Simulation summary

crystal, system, functional, remark, result
α-cristobalite SiO2(101) with 4.9 Q³ silanols/nm², "I atom (bonded to Zr; one of 4 alike) of intact adsorbed ZrI4, at a coverage of 0.61/nm²", HSE06 ΔSCF on r2SCAN+rVV10 geometries, not checked against measurements, I 3d5/2 CLS vs. Zr-bonded I in gas-phase ZrI4 -1.11 eV
amorphous InGaZnO4 with a surface OH density of 6.9 nm⁻², "I atom (bonded to Zn of the surface; accepting an H bond from O) of reacted SiH2I2 (split into SiH2 (on O), I (on Zn) and I (on In)), at a coverage of 0.86/nm²", PBEsol ΔSCF on r2SCAN+rVV10 geometries, "not checked against measurements; one small patch, and a learned potential made the glass; the surface is metastable, as it has a lower form; other products may be lower", I 3d5/2 CLS vs. Si-bonded I in gas-phase SiH2I2 -2.73 eV
bare Cu(111), "I atom (bonded to 3 Cu of the surface; one of 4 alike) of reacted SnI4 (split into I2Sn (on Cu) and 2 × I (on Cu)), coverage 1.14 per nm²", r2SCAN ΔSCF on r2SCAN+rVV10 geometries, not checked against measurements; other products may be lower, "I 3d5/2 XPS chemical shift referenced to I bonded to Sn in the free SnI4 molecule after addition of the adsorbate-free surface's work function -2.09 eV; I 3d5/2 CLS in the initial-state approximation, relative to I bonded to Sn in gas-phase SnI4, after addition of the adsorbate-free slab's work function 0.32 eV; final-state component ΔE_final of the I 3d5/2 shift from I bonded to Sn in SnI4 gas, after addition of the work function of the surface without adsorbate -2.41 eV"
β-Si3N4(0001) slab terminated by 6.0 NH2 and 6.0 NH per square nanometer of surface, "I atom (bonded to Ti; accepting an H bond from N; one of 4 alike) of intact adsorbed TiI4, at a coverage of 0.67/nm²", r2SCAN ΔSCF on r2SCAN+rVV10 geometries, not checked against measurements; a bond of the surface opens, core-level I 3d5/2 binding-energy shift (relative to I bonded to Ti in gaseous titanium tetraiodide) -3.62 eV; initial-state part of the I 3d5/2 shift (relative to I bonded to Ti in gaseous titanium tetraiodide) -2.76 eV; final-state (screening) part of the I 3d5/2 shift (relative to I bonded to Ti in gaseous titanium tetraiodide) -0.86 eV
"H/Si(100)-(2×1) (1 ML, one H per dimer atom)", "I atom (in H2ISi; bonded to Si) of the adsorbed product of the step Si-H* + SiH2I2 → Si-SiH2I* + HI, at a coverage of 0.85/nm²", PBEsol ΔSCF on r2SCAN+rVV10 geometries, not checked against measurements; the product may have lower forms, I 3d5/2 CLS vs. Si-bonded I in gas-phase SiH2I2 -1.87 eV
pristine Ru(0001), "I atom (bonded to 3 Ru of the surface; one of 2 alike) of reacted SiH2I2 (split into Si (on Ru), 2 × H (on Ru) and 2 × I (on Ru)), at a coverage of 0.99/nm²", RPBE ΔSCF on r2SCAN+rVV10 geometries, not checked against measurements; other products may be lower, I 3d5/2 XPS chemical shift referenced to I bonded to Si in the free SiH2I2 molecule after addition of the adsorbate-free surface's work function -1.77 eV
amorphous Al2O3 with a surface OH density of 7.2 nm⁻², "I atom (no bond to the surface; accepting 3 H bonds from O) of reacted SiI4 (split into I3Si (on O) and I (with no bond to the surface)), at a coverage of 0.90/nm²", PBEsol ΔSCF on r2SCAN+rVV10 geometries, "not checked against measurements; one small patch, and a learned potential made the glass; the surface is metastable, as it has a lower form; other products may be lower", I 3d5/2 CLS vs. Si-bonded I in gas-phase SiI4 -2.81 eV
amorphous HfO2 with a surface OH density of 6.7 nm⁻², "I atom (bonded to Hf; accepting an H bond from O; one of 3 alike) of intact adsorbed HfI4, at a coverage of 0.84/nm²", r2SCAN ΔSCF on r2SCAN+rVV10 geometries, "not checked against measurements; one small patch, and a learned potential made the glass", "I 3d5/2 CLS vs. Hf-bonded I in gas-phase HfI4 -2.83 eV; I 3d5/2 XPS shift due to initial-state effects, relative to Hf-bound I in HfI4 vapor -1.94 eV; electronic relaxation part of the iodine 3d5/2 XPS shift, referenced to I attached to Hf in HfI4 vapour -0.89 eV"
"hydroxylated monoclinic ZrO2(-111), with 4.5 bridging OH per nm²", "I atom (no bond to the surface; accepting 3 H bonds from O) of reacted SiH2I2 (split into SiH2 (on O and Zr), I (on Zr) and I (with no bond to the surface)), coverage 0.75 per nm²", HSE06 ΔSCF on r2SCAN+rVV10 geometries, not checked against measurements; other products may be lower, I 3d5/2 CLS vs. Si-bonded I in gas-phase SiH2I2 -3.91 eV
bare Ir(111), "I atom (bonded to Hf, and to 3 Ir of the surface) of intact adsorbed HfI4, coverage 0.98 per nm²", RPBE ΔSCF on r2SCAN+rVV10 geometries, "not checked against measurements; partly dissociated, with a bond stretched by over 18%; at best metastable, as a reacted form is lower", I 3d5/2 XPS chemical shift referenced to I bonded to Hf in the free HfI4 molecule after addition of the adsorbate-free surface's work function -0.84 eV